Computed values

Formula; System; Method; Remark; Reaction enthalpy ΔH at T = 298 K [eV]
reaction Sc(Me-amd)Cp2(g) + 2 SiHCl3(g) → ScSi(s) + SiCl4(g) + 5/2 CpH(g) + 1/4 C2H2(g) + HCN(g) + 5/4 H2(g) + 1/2 N2(g) + 2 HCl(g); Me-amd: N,N'-dimethylacetamidinate; CCSD(T) with measured sublimation enthalpies and rev-vdW-DF2's formation energy of the solid; -; 6.72
the reaction Ir(CH2CHCH2)(CO)3(g) + HCHO(g) → Ir(s) + CH2CCH2(g) + 4 CO(g) + 3/2 H2(g); -; ωB97M(2) with measured sublimation enthalpies; the same calculation in ωB97M-V missed its lab check; 3.22
the reaction CoCp(CO)2(g) + 2 SiH3N(CH3)2(g) → CoSi2(s) + CpH(g) + 2 HN(CH3)2(g) + 2 CO(g) + 3/2 H2(g); -; ωB97M(2) with measured sublimation enthalpies and rev-vdW-DF2's formation energy of the solid; the same calculation in ωB97M-V missed its lab check; 1.87
reaction 2 NiCp2(g) + 3 AlI3(g) + 13/2 H2(g) → Ni2Al3(s) + 4 CpH(g) + 9 HI(g); -; CCSD(T) with measured sublimation enthalpies and rev-vdW-DF2's formation energy of the solid; -; 5.14
the reaction [Al(N(CH3)2)3]2(g) + 1/2 [NiCl2]2(g) → Ni(s) + 2 Al(N(CH3)2)2Cl(g) + 2 CH3NCH2(g) + H2(g); -; ωB97M-V with measured sublimation enthalpies; this method missed its lab check; 2.02
process that consumes TiF4(g) and 3 Si2H6(g) to deposit TiSi2(s) and evolve SiF4(g), 3 H2(g) and 3 SiH4(g); -; ωB97M-V with measured sublimation enthalpies and rev-vdW-DF2's formation energy of the solid; this method missed its lab check; -3.07
the reaction Ru(dmbd)(CO)3(g) + 6 AlH3(N(CH3)3)(g) → RuAl6(s) + 6 N(CH3)3(g) + 2 CH3CHCH2(g) + 3 CO(g) + 8 H2(g); dmbd: 2,3-dimethylbutadiene; ωB97M(2) with measured sublimation enthalpies and rev-vdW-DF2's formation energy of the solid; the same calculation in ωB97M-V missed its lab check; 1.05
reaction MoO2(acac)2(g) + 6 SiH(CH3)3(g) → Mo(s) + 5 Si(CH3)3(OH)(g) + 3 CHCCCH(g) + SiO(g) + 7 H2(g) + CH4(g); acac: acetylacetonate; CCSD(T) with measured sublimation enthalpies; -; 9.50
reaction MoH2Cp2(g) + 2 SiHCl3(g) + 3 H2(g) → MoSi2(s) + CpH(g) + 3/2 C2H4(g) + C2H2(g) + 6 HCl(g); -; ωB97M(2) with measured sublimation enthalpies and rev-vdW-DF2's formation energy of the solid; the same calculation in ωB97M-V missed its lab check; 5.11
reaction 5 Mo(N(CH3)2)4(g) + 3 SiH4(g) → Mo5Si3(s) + 16 HN(CH3)2(g) + 4 CH3NCH2(g); -; CCSD(T) with measured sublimation enthalpies and rev-vdW-DF2's formation energy of the solid; -; -10.34
reaction 1/2 [Al(CH3)2Cl]2(g) + 1/4 [CuCl]4(g) → Cu(s) + Al(CH3)Cl2(g) + CH3(g); -; ωB97M-V with measured sublimation enthalpies; this method missed its lab check; 1.41
the reaction WOCl4(g) + 2/3 CH3CH2OH(g) → W(s) + 1/3 CO2(g) + CO(g) + 4 HCl(g); -; ωB97M-V with measured sublimation enthalpies; this method missed its lab check; 1.84
reaction Ni(iPr-dad)2(g) + Al(C2H5)3(g) → NiAl(s) + 2 iPr-dad(g) + 3/2 C2H4(g) + 3/2 C2H6(g); iPr-dad: 1,4-diisopropyl-1,4-diazabutadiene; ωB97M(2) with measured sublimation enthalpies and rev-vdW-DF2's formation energy of the solid; the same calculation in ωB97M-V missed its lab check; -0.51
reaction Ru(tmm)(CO)3(g) + 6 O2(g) → Ru(s) + 5 CO2(g) + 2 CO(g) + 3 H2O(g); tmm: trimethylenemethane; ωB97M(2) with measured sublimation enthalpies; the same calculation in ωB97M-V missed its lab check; -25.29
reaction CoCp2(g) + 20 N2O(g) → Co(s) + 10 CO2(g) + 5 H2(g) + 20 N2(g); -; ωB97M(2) with measured sublimation enthalpies; the same calculation in ωB97M-V missed its lab check; -59.64